Computed values

formula, functional, remark, result
melt-quenched amorphous 42.9La2O3·35.7TiO2·14.3ZrO2·7.1SiO2, r2SCAN+rVV10, a learned potential made the glass, glass-limit thermal conductivity at 300 K from Cahill's formula 0.82 W/(m·K); high-T Cahill-Watson-Pohl minimum thermal conductivity 0.91 W/(m·K); longitudinal acoustic (LA) sound velocity v_LA 4.93 km/s; transverse sound velocity 2.42 km/s
melt-quenched amorphous Si0.69Al0.31O0.487N0.905, r2SCAN+rVV10, a learned potential made the glass, mean Born effective charge of aluminum 2.81 e; mean Born effective charge of nitrogen -2.34 e; mean Born effective charge of oxygen -2.00 e; mean Born effective charge of silicon 3.22 e